Computed values

HSE06 gives lithium in an interstitial position in normal spinel MgAl2O4 a closest lithium–magnesium distance, charge state +1 of 2.04 angstrom.